Q: What does r2SCAN+rVV10 give for PdCrSe3 (P-3)?
A: The theoretical density is 6.53 g/cm3, the energy relative to competing phases is 42 meV atom⁻¹, the atomisation energy per atom is 3.81 eV per atom and the DOS at EF is 0.37 per eV per atom.

Task: estimate the r2SCAN result for orthorhombic SrTi₃Ag₅ (Pmma, orthorhombic).
Answer: theoretical density 7.04 g/cm3, energy relative to competing phases 27 meV atom⁻¹, atomisation energy per atom 3.46 eV per atom and DOS at EF 0.32 per eV per atom

Task: estimate the r2SCAN+rVV10 result for monoclinic Sc₃Se₄ (C2/m, monoclinic).
Answer: theoretical density 4.74 g/cm3, atomisation energy per atom 5.33 eV per atom and DOS at EF 0.328 per eV per atom

Q: What does r2SCAN give for tetragonal Ba₃Sr₄Hf₆V₂Sb₂O₁₇ (I4/mmm, tetragonal)?
A: The theoretical density is 7.63 g/cm3, the atomisation energy per atom is 6.46 eV per atom and the DOS at EF is 0.214 per eV per atom.

Q: What does r2SCAN give for Rb2K2ZrPo4 (P-4)?
A: The theoretical density is 4.52 g/cm3, the energy relative to competing phases is 31 meV atom⁻¹ and the atomisation energy per atom is 2.97 eV per atom.

Task: estimate the r2SCAN result for tetragonal SrLaCuN₂ (P4mm, tetragonal).
Answer: theoretical density 5.89 g/cm3, energy relative to competing phases 11 meV atom⁻¹, atomisation energy per atom 4.77 eV per atom and DOS at EF 0.06 per eV per atom

Experiment gives BiAlO3 (R3c) a density of 8.201 g/cm³ (perovskite, from unit-cell volume).
Q: What does r2SCAN give for rhombohedral BiAlO₃ (R3c, rhombohedral)?
A: The theoretical density is 8.47 g/cm3, the energy relative to competing phases is 53 meV atom⁻¹ and the atomisation energy per atom is 5.14 eV per atom.

Q: What does r2SCAN+U give for monoclinic CaFe₈In₄V₂O₂₄ (C2, monoclinic)?
A: The theoretical density is 4.84 g/cm3 and the energy relative to competing phases is 227 meV atom⁻¹.

Q: What does r2SCAN give for ZnScN (P3)?
A: The theoretical density is 5.49 g/cm3, the energy relative to competing phases is 106 meV atom⁻¹, the atomisation energy per atom is 4.78 eV per atom and the DOS at EF is 0.15 per eV per atom.

Q: What does r2SCAN give for hexagonal Al₃NbO₆ (P6₃/mmc, hexagonal)?
A: The theoretical density is 4.53 g/cm3, the energy relative to competing phases is 58 meV atom⁻¹ and the atomisation energy per atom is 6.50 eV per atom.

Q: What does r2SCAN give for hexagonal Mn₃CoGe₂ (P-6m2, hexagonal)?
A: The theoretical density is 7.51 g/cm3, the energy relative to competing phases is 96 meV atom⁻¹, the atomisation energy per atom is 3.82 eV per atom and the DOS at EF is 0.47 per eV per atom.

Q: What does LDA give for cubic Ca₃Fe₄Sn₁₃ (Pm-3n, cubic)?
A: The theoretical density is 7.47 g/cm3, the energy relative to competing phases is 42 meV atom⁻¹ and the DOS at EF is 0.59 per eV per atom.

Task: estimate the r2SCAN+U result for orthorhombic Fe₂W₂O₉ (Cmc2₁, orthorhombic).
Answer: theoretical density 5.67 g/cm3 and energy relative to competing phases 71 meV atom⁻¹

Q: What does PBEsol give for rhombohedral Li₆Ni₂CuN₃ (R-3, rhombohedral)?
A: The theoretical density is 3.47 g/cm3, the energy relative to competing phases is 25 meV atom⁻¹ and the DOS at EF is 0.11 per eV per atom.

Q: What does r2SCAN give for full-Heusler Mn₂TiAl?
A: The theoretical density is 5.43 g/cm3, the energy relative to competing phases is -10 meV atom⁻¹, the atomisation energy per atom is 3.98 eV per atom and the DOS at EF is 0.82 per eV per atom.

Task: estimate the r2SCAN+rVV10 result for monoclinic VSBr (P2₁/m, monoclinic).
Answer: theoretical density 4.10 g/cm3, energy relative to competing phases 27 meV atom⁻¹ and atomisation energy per atom 4.35 eV per atom